We ran rev-vdW-DF2 on the band of the symmetric Si-N stretch of N bonded to Hf and two Si (mixed with the skeletal bend at Si bonded to Cl, Hf and three N; one mode per cell) at the reacting site after the step HfCl4 → HfCl3* + Cl* on adsorbate-free β-Si3N4(0001) surface (1.5 nm² cell) (remark: not checked against measurements; the product may have lower forms; less sure, as it couples to atoms that were held) and found that its infrared intensity (per cell, field normal to the surface) is 110 km/mol.